Simulation summary

With r2SCAN ΔSCF on r2SCAN+rVV10 geometries, we obtain for a C atom (in C5MoO5; bonded to O and Mo, and to Pt of the surface; one of 3 alike) of reacted Mo(CO)6 (split into C5MoO5 (on Pt) and CO (on Pt)) on bare Pt(111) (coverage 0.94 per nm²) (remark: its lab check passed, but had no case like this; other products may be lower) a C 1s BE (vs. EF, one-point calibration to experiment) of 285.31 eV.

Calculations on Ni_Al in corundum (alumina) (charge -1, spin 1, about C3 symmetry, nucleus: Al with 6 O at 1.86 to 1.98 Å, 3.49 Å from the atom with the most spin, mean of 3 alike) with HSE06 (remark: the isotropic part lacks core polarization) yield a ²⁷Al isotropic hyperfine coupling constant of 0.23 MHz and a ²⁷Al dipolar hyperfine coupling b (A∥ = a_iso + 2b) of 0.47 MHz.

Calculations on the Mg_In–P_In complex in cubic indium phosphide (space group F4̄3m) (global-minimum configuration found for each charge state) with HSE06 yield a V_rel (q = 0) of -14.1 Å3, a (dE_f/dε_∥)_min over orientations, (001) biaxial strain, tension positive, q = 0 of 47 meV/%, a (dE_f/dε_∥)_max over orientations, (001) biaxial strain, tension positive, q = 0 of 65 meV/%, a rate of change of the formation energy with uniaxial-stress tensile strain along [110], q = 0, lowest value over orientations of -4 meV/% and a dE_f/dε for uniaxial stress ∥ [110] (ε > 0 in tension, q = 0, max. over orientations) of 61 meV/%.

Calculations on an O atom (bonded to Ti of the surface; accepting an H bond from O) of reacted H2O2 (split into O (on Ti) and H2O (with no bond to the surface)) on NH-terminated TiN(111) (1 ML of NH on the sites of the next N layer) (adsorbate coverage of 1.08 per nm²) with RPBE ΔSCF on r2SCAN+rVV10 geometries (remark: its lab check passed, but had no case like this; an idealized termination; other products may be lower) yield an O 1s BE (vs. EF, one-point calibration to experiment) of 529.32 eV.

Calculations on the reaction Mg(C5H5)2(g) → MgC5H5* + C5H5* (dissociative adsorption; MgC5H5 goes to the N atom and C5H5 to the Al atom) at two top atoms that face each other across a trough (bare Al and bare N) on bare AlN(112̄0) surface (1.07 nm² supercell) with r2SCAN+rVV10 (remark: crowded by its periodic images) yield a ΔE_ZPE of adsorption, prior to reaction of 0.01 eV.

Calculations on gas-phase ligand exchange between IrH₃F₃ and AlH₃ to form IrH₄F₂ and AlH₂F with transition-state theory with Eckart tunneling on ωB97M-V//ωB97X-D3(BJ) (remark: not checked against measurements; in ωB97M-V at 300 °C it's limited by collisions, so only an upper bound; a species has a lower, rearranged form; overstated, as the saddle lies below the reactants; the pair may be trapped as a complex; strong spin-orbit coupling is left out; a species is a high-lying quartet, not what would really form) yield a decadic logarithm of the reaction rate constant in cm³ per molecule per second at 100 °C in the high-pressure limit of -9.4, a decadic logarithm of the reaction rate constant in cm³ per molecule per second at 200 °C in the high-pressure limit of -9.3, a decadic logarithm of the reaction rate constant in cm³ per molecule per second at 300 °C in the high-pressure limit of -9.3 and a decadic logarithm of the reaction rate constant in cm³ per molecule per second at 400 °C in the high-pressure limit of -9.2.

With PBEsol, we obtain for Cu diffusion in Al (bulk) (remark: the same calculation in r2SCAN missed its lab check) an activation enthalpy of diffusion, including any defect formation enthalpy of 1.34 eV.

With r2SCAN, we obtain for a Ga atom (bonded to 5 O; 2.54 Å from the defect) at an O vacancy holding one H (charge +1; as H on metal; the missing O was bonded to 2 In and 2 Ga; nearest metals Ga at 1.9 Å, In at 2.3 Å, Ga at 2.5 Å, In at 2.8 Å and Ga at 3.6 Å) in amorphous In-Ga-Zn oxide (In:Ga:Zn = 2:3:1) (remark: such values missed their lab check; a learned potential made the glass) a C_Q(⁷¹Ga) of 23.7 MHz and a ηQ of 0.31.

Calculations on rhodium (Rh) (space group Fm3̄m) (stretched along [221], otherwise unconstrained) with RPBE (remark: the same calculation in r2SCAN missed its lab check; in r2SCAN an instability sets in before the peak) yield an ideal tensile strength (first maximum of the true stress) of 21.2 GPa.

Calculations on the dissociation of adsorbed SiH₂I₂ into adsorbed SiH₂I and I on CO-precovered Ni/Si-terminated NiSi(111) (8.6 CO/nm²) (supercell area of 1.16 nm²) with optB88-vdW//rev-vdW-DF2 (remark: the same calculation in rev-vdW-DF2 missed its lab check on clean surfaces' barriers; the layer rearranges into a higher form than its reference, and a lower one may exist) yield a transition-state energy relative to the gas-phase reactant of 1.47 eV.

Calculations on the (50-53) twin boundary in WC-type TaN with RPBE (remark: not checked against measurements; a lower structure may exist; the cut leaves faces that lie above the crystal's plain ones) yield a W_sep of 3.21 J/m².

Calculations on substitutional Ga on the Si site at the Si core of a Lomer dislocation in silicon carbide (SiC) (space group F4̄3m) (Burgers vector 1/2⟨110⟩, line along ⟨110⟩, glide plane (001), core structure: 5/7 ring, one defect per 12.3 Å of line) with dielectric-dependent r2SCAN hybrid on r2SCAN geometries (remark: the same calculation in r2SCAN missed its lab check in Si; the crystal between the cell's cores is strongly sheared) yield a defect–dislocation binding energy for q = -1, positive for attraction of 0.77 eV.